We ran HSE on Hf<sub>4</sub>Al<sub>2</sub>CB [P-3m1] (remark: doubtful: it includes the strain energy of another functional's geometry) and found that its energy of formation is -0.6 eV/atom.

We ran r²SCAN on MnRh<sub>2</sub>Al<sub>3</sub> [P4/mmm] (remark: without LO-TO splitting) and found that its top optical phonon is 397 cm-1.

We ran HSE on Sr2Au4ZnAgAl4 [C2/m] (at 1 GPa) and found that its density of states within about 0.4 eV of the Fermi level is 0.278 states/eV per atom.

We ran GGA-PBEsol on BaSr2Pb3S6 [C2/m] and found that its bulk modulus is 55 GPa.

When YZr4O9 [P1] (at 10 GPa) is calculated with PET-OMat-S (machine-learned potential) (remark: without LO-TO splitting), the top optical phonon is 633 cm-1.

We ran PET-OMat-S (machine-learned potential) on Na<sub>2</sub>Al<sub>2</sub>P<sub>2</sub>S [C2/m] and found that its shear modulus (Hill average) is 19.47 GPa, its Young's modulus (Hill average) is 49.12 GPa, its Poisson's ratio (Hill average) is 0.262, its longitudinal speed of sound in a polycrystal is 5.356 km/s, its transverse speed of sound in a polycrystal is 3.043 km/s and its elastic Debye temperature is 360.1 K.

When AuC4N3 [Ima2] is calculated with rVV10 (remark: doubtful: it relaxed to a cell whose proportions differ from the given one's by over 8%), the energy of formation is 0.5 eV/atom.

When 4H-carborundum [P6<sub>3</sub>mc] (shear strain of +4.5% between the [0001] and [1-100] directions) is calculated with GGA-PBEsol, the energy relative to the unstrained cell is 10.22 meV/atom and the shear stress is 6.967 GPa.